ωB97X-D3(BJ) run on gas-phase reaction Al(CH3)2Cl + PH3 → Al(CH3)(PH2)Cl + CH4 finished: d(Al-C) for the reacting bond of reactant 1 = 1.94 angstrom, Al–C Mayer bond order in the first reactant (reacting bond) = 1.10, q(Al) (Hirshfeld, reactant 1) = 0.58 e, length of the reacting H–P bond in the second reactant = 1.42 angstrom, Mayer bond order of the second reactant's reacting hydrogen–phosphorus bond = 0.98
ωB97X-D3(BJ) run on reactant-side complex (gas-phase ligand exchange, AlH(CH3)2 + BBr3 → AlH(CH3)Br + BBr2CH3), singlet finished: aluminum–carbon distance for the bond that the reaction cleaves = 1.93 angstrom, Mayer bond order of the Al–C bond broken in the reaction = 1.18, boron–bromine distance for the bond that the reaction cleaves = 2.14 angstrom, Mayer bond order of the B–Br bond broken in the reaction = 0.72, r_Al–Br (bond formed during the reaction) = 2.40 angstrom, Al-Br Mayer bond order (bond formed by the reaction) = 0.68